## olivine-type LiNiPO4, (010)-oriented surface
r2SCAN+U results
remark: may be polar
specific surface energy: 1.29 J/m²

## Y3Ni2Ga7 [Cmmm, #65], (131)-oriented surface, NM calculation
r²SCAN results
specific surface energy: 1.30 J/m²